{"compound": "HfO2 (hafnium dioxide)", "space_group": "Pca2_1, no. 29", "system": "Si–Mg complex (SiHf–MgHf), charge -3, spin 1/2, about C1 symmetry, nucleus: Hf with 7 O at 2.08 to 2.21 Å, 3.3 Å from the atom with the most spin", "method": "HSE06", "remark": "the electron may be partly the host's own; the isotropic part lacks core polarization", "isotropic hyperfine coupling constant of ¹⁷⁷Hf [MHz]": 8.10, "¹⁷⁷Hf dipolar HFC A_dip (A∥ = A_iso + 2A_dip) [MHz]": 0.63}